Computed values

DFT-HSE06 run on Ca3PbS4 (No. 139), carriers: both finished: least vertical distance from the electrons' band to the next, near its edge, in HSE06, up to 5 eV = 1.27 eV, hole mass in HSE06, in the lightest direction = 0.12 mₑ, density-of-states mass of the holes in HSE06 = 0.78 mₑ, assured density-of-states mass of the holes in HSE06 = 0.78 mₑ, complexity factor of the holes in HSE06 = 8.8, assured complexity factor of the holes in HSE06 = 8.8
DD-r2SCANH with spin-orbit coupling run on Al2WO6 (P-31m) finished: excess of the least direct gap over the band gap by DD-r2SCANH = 0.51 eV
r2SCAN+rVV10 run on Sb2SiO5 (No. 36) finished: density = 5.48 g/cm³, energy above competing phases = 46 meV/atom, cohesive energy = 5.09 eV/atom
r2SCAN, for one domain at 0 K run on samarium mononitride (No. 186) finished: size of the longitudinal piezoelectric coefficient d along c = 60.1 pC/N
r2SCAN+U run on RbCrVO3F3 (No. 143) finished: shear modulus = 23 GPa, Young's modulus = 60 GPa
r2SCAN+rVV10 run on La16As2O16Te3Se2 (No. 71) finished: magnetic moment = 0.0 μB/atom
DFT-r2SCAN run on W3B2C2 (No. 194), (21-30) slab finished: surface energy = 4.0 J/m2
Boltzmann equation in r2SCAN run on SrTeO3 (P21/c), temperature: 300 finished: mean width of the phonons, as a share of their frequency, in r2SCAN at 300 K = 3.0 %, share of the lattice thermal conductivity that is tunnelling between modes in r2SCAN at 300 K = 31 %